Calculated properties

When substitutional Te on the O site in monoclinic HfO2 in No. 14 (O sublattice position coordinated by 4 Hf atoms, mean separation 2.20 Å, total spin magnetization 0 μB (charge state +4), 1 μB (charge state +3)) is calculated with DD-r2SCAN (remark: it has rearranged away from the named sites; one charge is never the lowest (negative U); an unsure charge correction; the host also self-traps holes; such values missed their lab check), the vertical emission energy for radiative hole capture at charge state +3 is 1.66 eV and the vertical absorption energy for exciting a valence band electron to the defect at charge +4 is 4.81 eV. We ran r2SCAN on interstitial Si in β-Si3N4 in P63/m (net spin 1 μB at charge +3 and 0 μB at charge +2, in a metastable form at charge +2) (remark: one charge would lose its carrier to a band; such energies were too low in their lab check) and found that its photon energy of vertical emission on electron capture at charge +3, if radiative is 4.02 eV and its vertical absorption energy for exciting a valence band electron to the defect at charge +3 is 0.97 eV. When Mg on Si's site in diamond cubic Si in Fd-3m (net spin 2 μB at charge 0 and 1 μB at charge -1) is calculated with HSE06 (remark: the spin is unsure; such energies were too low in their lab check), the photon energy of vertical emission on electron capture at charge 0, if radiative is 0.53 eV, the vertical excitation energy from the defect level to the CBM, initial charge state -1 is 0.80 eV, the vertical emission energy for radiative hole capture at charge state -1 is 0.34 eV and the vertical absorption energy for exciting a valence band electron to the defect at charge 0 is 0.61 eV. When interstitial Ta in 4H-SiC (μ_tot(q = +4) = 1 μB, μ_tot(q = +3) = 0 μB) is calculated with r2SCAN (remark: the same atoms are lower as another defect; an unsure charge correction; one charge would lose its carrier to a band; such energies were too low in their lab check), the photon energy of vertical emission on electron capture at charge +4, if radiative is 2.24 eV and the vertical absorption energy for exciting a valence band electron to the defect at charge +4 is 0.37 eV.